First-principles data

zinc-blende BN, Cu substituting for B, charge -1, spin 1/2, about Cs symmetry, nucleus: B with 4 N at 1.51 to 1.59 Å, 2.58 Å from the atom with the most spin, mean of 2 alike, the higher in isotropic coupling's size of 2 such
functional: r2SCAN on HSE06 geometries
remark: in a test radical the isotropic part was over 25% off the all-electron value
isotropic ¹¹B hyperfine coupling constant: -4.66 MHz
b(¹¹B) (A∥ = a + 2b): 0.98 MHz